First-principles data

Within DFT-r2SCAN, a Re2P contact to β-Ga2O3 (010) is found to have a γ_int of 2.30 J m-2.
Within DFT-r2SCAN, a Hf2Pd contact to Ge (111) is found to have a γ_int of 0.13 J m-2.
Within DFT-r2SCAN, PtIn2 on SiGe(001) is found to have a γ_int of 0.71 J m-2.
a V2AlC contact to Ga2AsSb (110) was studied in DFT-r2SCAN, where its γ_int equals 0.81 J m-2.
Within DFT-r2SCAN, a PtGe2 contact to SiGe (110) is found to have a γ_int of 0.58 J m-2.
Within DFT-r2SCAN, ScGa3 on GaN(10-10) is found to have a γ_int of 0.37 J m-2.
Within DFT-r2SCAN, TiSi2 on Si(111), with segregated Y is found to have a γ_int of 0.96 J m-2.
Within DFT-r2SCAN, a NbRh contact to Cd2SeTe (001) is found to have a γ_int of 0.75 J m-2.